Calculated properties

| Formula | Symmetry | Functional | Remark | Result |
|---|---|---|---|---|
| NiPdCuGa | I-4m2, No. 119 | DFT (r2SCAN) | - | average Ni Bader charge -0.07 e; average Pd Bader charge -0.54 e; average Cu Bader charge 0.10 e; average Ga Bader charge 0.50 e |
| AcAgMo2O8 | P-3m1, No. 164 | hybrid DFT (HSE06) | - | calculated VBM–CBM gap 4.81 eV |
| Ca2Ag17 | R-3m, No. 166 | DFT (r2SCAN) | - | silver 4d occupation number per atom 9.9; band center ε_4d − EF of occupied Ag states -4.83 eV |
| Y6Au5Sn | Cmmm, No. 65 | DFT (r2SCAN) | - | N(EF) 0.55 per eV per atom |
| KAgCrO4 | P2_1/m, No. 11 | DFT (r2SCAN) | - | volume 16.5 A^3/atom |
| Ga2TeSe2 | Cc, No. 9 | r2SCAN+rVV10 | - | energy spacing of the two uppermost valence bands 0.26 eV |
| TiNb2Al2 | P4/mbm, No. 127 | DFT (r2SCAN) | metallic, and in good metals electrons carry most of the heat | ratio of bulk to shear moduli (K/G) 1.47; vl 7.15 km/s; shear wave velocity 4.27 km/s; mean sound speed 4.73 km/s; Debye temperature θD 548 K; glass limit of κ_lat 1.3 W/(m K) |
| ZrFe4In | F-43m | DFT (r2SCAN) | - | volume 14.8 A^3/atom |
| Ca2Ru2BP2 | C2/m, No. 12 | DFT (r2SCAN) | - | E_form -0.90 eV/atom |
| ScTiNb | P4/nmm, No. 129 | DFT (r2SCAN) | - | modulus of the titanium nuclear quadrupole coupling e²Qq/h 9.77 MHz; position of the highest-frequency peak in the titanium NQR spectrum 2.08 MHz; electric field gradient (EFG) Vzz at niobium nuclei 2.74 ×10²¹ V/m²; Nb quadrupolar asymmetry parameter ηQ 0.13; modulus of the niobium nuclear quadrupole coupling e²Qq/h 21.2 MHz; position of the highest-frequency peak in the niobium NQR spectrum 3.52 MHz |
| La(BH4)3 | Fm-3c, No. 226 | DFT (r2SCAN) | - | minimum B–H interatomic distance 1.22 Å; minimum La–H interatomic distance 2.46 Å |
| Ti12AuGa3 | Pmmm | DFT (r2SCAN) | - | volume 16.3 A^3/atom |
| ordered Mg0.5Zn0.5Ga | Cmcm, No. 63 | DFT (r2SCAN) | - | 400–700 nm absorption cross section per volume of a sphere in water in the small-particle limit 5.7 μm²/μm³; 700–1350 nm absorption cross section per volume of a sphere in water in the small-particle limit 3.0 μm²/μm³ |
| CsPtOsO6 | Imma, No. 74 | DFT (r2SCAN) | - | minimum Os–O interatomic distance 1.87 Å; minimum Pt–O interatomic distance 1.96 Å; minimum Cs–O interatomic distance 3.03 Å |
| V6CuAl5 | Immm | DFT (r2SCAN) | - | E_form -0.32 eV/atom |
| Ba2SnBiP | P2_1/m, No. 11 | r2SCAN+rVV10 | - | K0 28 GPa |